DFT results

formula	space group	method	first-shell In bond distance (max.) [Å]
In2AlN3	Cmc21	GGA-PBE	2.195